According to rev-vdW-DF2, solid C7H20BNOSi (SMILES [BH3-][N+]1([Si](C)(C)C)CCOCC1) (molecular crystal, SG P21/c, 4 f.u./primitive cell) has an average boron–nitrogen bond length of 1.624 Å, an average silicon–carbon bond length of 1.872 Å, an average silicon–nitrogen bond length of 1.862 Å, a nearest B–H distance between neighboring molecules of 2.58 Å, a shortest intermolecular H···H distance of 2.11 Å and a nearest O–H distance between neighboring molecules of 2.42 Å.